First-principles data

crystal	system	method	remark	energy of the adsorbed products relative to the separated reactants [eV]	reaction energy between isolated reactants and isolated products [eV]
bare amorphous HfO2 substrate	reaction [C6H6N]* + Ru(tmm)(CO)3 → [C6H6N]Ru(tmm)(CO)2* + CO (Ru(tmm)(CO)3 = tricarbonyl(trimethylenemethane)ruthenium) at a full inhibitor layer of aniline (bound by aniline → C6H6N* + H*; 1.7 per nm²), less one molecule per cell,, cell footprint 1.19 nm²	optB88-vdW//r²SCAN+rVV10	not checked against measurements; one patch of a glass that a learned potential made; the reference layer relaxed to a lower form	-0.22	0.04